[r²SCAN] Mg3Sn (Pm-3m): magnetic moment per atom = 0.0 μB/atom
[r²SCAN] trigonal Ba2PdTl (P-3m1): heat of formation = -0.5 eV atom⁻¹
[r²SCAN] tetragonal InPS4 (I-4): CBM effective mass = 0.50 m0
[r²SCAN+rVV10] CuFeS2 (P-4m2): m*_DOS,e = 1.73 m0, smallest principal value of the conduction-band effective mass tensor = 1.22 m0, maximum directional electron effective mass = 1.77 m0, vertical energy gap from the conduction band edge to the next band up = 0.32 eV, hole density-of-states effective mass = 4.32 m0, m_h* along the lightest direction = 1.08 m0
[r²SCAN+rVV10] monoclinic Li2AlTeI3 (Cm): mean atomic volume = 33 A^3/atom
[r²SCAN] orthorhombic SrPtS (Cmc21): magnetic moment per atom = 0.0 μB/atom
[r²SCAN] orthorhombic BiO(IO3) (Pca21) (remark: without LO-TO splitting): highest phonon wavenumber at q = 0 (without LO–TO splitting) = 784 cm^-1
[r²SCAN+rVV10] rhombohedral Tl2Nb3S6 (R32): magnetic moment per atom = 0.0 μB/atom